First-principles data

ZrMoN (space group P4/nmm, no. 129), dilute Mg solute by DFT-r2SCAN → Mg solution energy E_sol -0.41 eV, solution energy of Mg at the solubility limit 1.15 eV, lattice volume change per dissolved magnesium atom -2.2 Å3